First-principles data

3C-gallium phosphide, Zn_Ga–Va_P complex, charge +1, spin 1/2, about C3v symmetry, nucleus: P with 4 Ga at 2.36 Å, 5.8 Å from the atom with the most spin, mean of 3 alike by PBEsol on HSE06 geometries (remark: this charge is never the stable one) -> net spin within the atom's Voronoi cell 0.009 electrons
HfZrO4 (space group Pc), Mg on Hf's site next to Si on Hf's site, polar orthorhombic phase, Hf and Zr in alternate (001) planes, charge -1, spin 1/2, about C1 symmetry, nucleus: Zr with 7 O at 2.10 to 2.22 Å, 2.15 Å from the atom with the most spin by PBEsol on HSE06 geometries (remark: this charge is never the stable one) -> net spin within the atom's Voronoi cell -0.007 electrons